compound  space group  system  measured  method  calculated band gap [eV]
cubic NbNiSi  F-43m  under biaxial strain of -2.25% in the (111) plane  -  DFT (PBEsol)  0.00
B1 magnesium monoxide  -  -  band gap 7.8 eV (direct)  HSE06@PBE  6.52
hexagonal NbWB<sub>4</sub>  P-6m2  -  -  DFT (PBE)  0.00
brownmillerite Sr<sub>2</sub>In<sub>2</sub>O<sub>5</sub>  -  [001] axis strained uniaxially by -3%  -  HSE06 hybrid DFT  2.14